Simulation summary

orthorhombic CaIrGaSn (110) surface in Cmc21, slab thickness = 11.8 Å / HSE06 (remark: doubtful: it includes the strain energy of another functional's geometry) / surface energy per unit area 1.21 J/m^2
tetragonal Nb2Ru3Al (110) surface in P4/mmm, slab thickness = 4.4 Å / r2SCAN+D3(BJ)+SOC / surface energy per unit area 2.61 J/m^2